Calculated properties

With hybrid DFT (HSE06), we obtain for platinum at the ruthenium position in MgRuFeP₂ [I4̄m2, no. 119] (1 of 5 replaced) (remark: doubtful: it includes the strain energy of another functional's geometry) a substitution energy E_sub of 0.29 eV.

With HSEsol, we obtain for Ba₂MgBi₂ [Cmc2₁, no. 36] an effective mass of electrons of 0.11 m_e.

Calculations on Pd₄Ni₄Pt [I4/mmm, no. 139] with DFT-PBEsol yield a Voigt-Reuss-Hill Poisson ratio ν_VRH of 0.335, a longitudinal sound velocity vl (polycrystalline) of 5.154 km/s, a transverse acoustic velocity vT in polycrystalline form of 2.567 km/s and a θD from elastic constants of 365.4 K.

Calculations on the (1 1 0) surface plane of Ti₃RuPd₄ [P4/mmm, no. 123] (9.0 Å thick) with DFT-PBEsol yield a mean density of states in a window of roughly ±0.2 eV centred on EF of 0.795 states/eV per atom.

With DFT-PBEsol, we obtain for the (112̄0) surface plane of Cr₂GaC [R3̄m, no. 166] (8.5 Å thick) a surface energy of 2.56 J/m2.

Calculations on a neutral gallium-on-magnesium antisite defect (13-fold site) in Mg₆CuGa₂ [P6̄2m, no. 189] (periodic cell with 27 atoms) with HISS yield a mean density of states in a window of roughly ±0.4 eV centred on EF of 0.314 states/eV per atom.

Calculations on Mg₂Hg₃S₄Se [I4̄m2, no. 119] with HSE12 yield a theoretical Eg of 1.70 eV.

Calculations on silicon at the gallium position in rock salt GaTe [Fm3̄m, no. 225] (1 of 27 replaced) with DFT (LDA) (remark: doubtful) yield a mean density of states in a window of roughly ±0.4 eV centred on EF of 0.478 states/eV per atom.

With DFT (r2SCAN), we obtain for Zr₈Cu [I4/mmm, no. 139] a theoretical Eg of 0.00 eV.

Calculations on the (0 0 1) surface plane of Hf₂CuSi₄ [Cmcm, no. 63] (7.3 Å thick) with DFT-PBEsol yield a surface energy of 2.03 J/m2.

Calculations on Rb₂Be₈As₅P [P2/m, no. 10] with DFT (r2SCAN) yield an effective mass of electrons of 0.32 m_e.

Calculations on the (100) surface of Ca2Al3 [Fdd2] (5.1 Å film) with DFT (LDA) (remark: doubtful: it includes the strain energy of another functional's geometry) yield a surface energy of 0.97 J/m2.

Calculations on SnFBr [P2₁/m, no. 11] with r2SCAN+rVV10 yield a volume of 25.3 A^3/atom.

Calculations on tungsten at the aluminum position in zinc blende AlP (1 of 27 replaced) with DFT (r2SCAN) yield a lattice constant a of 5.482 angstrom, an avg. dopant–NN distance (4 neighbors) of 2.389 angstrom and a relative variation of the volume per atom of 0.141 %.

Calculations on a neutral Au vacancy in Au2Sn3 [P63/mmc] (40-atom cell) with DFT (LDA) yield a mean density of states in a window of roughly ±0.4 eV centred on EF of 0.417 states/eV per atom.

With rSCAN, we obtain for a two-dimensional (2D) nanosheet of In₂SeS a theoretical Eg of 2.02 eV.

With hybrid DFT (HSE06), we obtain for the (1 0 0) surface plane of SrIn₂I₄ [C2/m, no. 12] (6.1 Å thick) an IP of 6.16 eV.

Calculations on Hf₄S₇Te [Pm, no. 6] with HSE06+D3(BJ) yield a theoretical largest spacing between adjacent energy levels near the Fermi level of 0.237 eV and a theoretical highest occupied to lowest unoccupied eigenvalue gap of 0.237 eV.

Calculations on Fe₃RhCo₂ [P4/mmm, no. 123] with DFT-PBEsol yield a lattice constant a of 2.846 angstrom, a cell parameter along the c axis of 8.634 angstrom, a density of 9.217 g/cm^3, a mean nearest-neighbour (NN) spacing of 2.450 angstrom and a shortest interatomic distance of 2.425 angstrom.

Calculations on Na₄In₃RhSe₈ [R3̄m, no. 166] with PET-OMat-S (machine-learned potential) yield a bulk modulus B0 of 40 GPa.

Calculations on a neutral antimony-on-selenium antisite defect in a sheet of SbSe₂ (periodic cell with 48 atoms) with MS0 (remark: doubtful) yield a work function φ of 5.25 eV.

With DFT-PBEsol, we obtain for the (0 1 0) surface plane of Nb₂CuSi₂ [Immm, no. 71] (12.9 Å thick) a work function φ of 4.51 eV.

Calculations on gold at the nickel position (site 1 of 4) in Ti₄Ni₄Ge₃Si [Pm, no. 6] (1 of 8 replaced) with vdW-DF2 yield a mean density of states in a window of roughly ±0.4 eV centred on EF of 0.598 states/eV per atom.

With hybrid DFT (HSE06), we obtain for the (101) surface of Au8Al [I4/mmm] (10.8 Å film) a mean density of states in a window of roughly ±0.2 eV centred on EF of 0.285 states/eV per atom.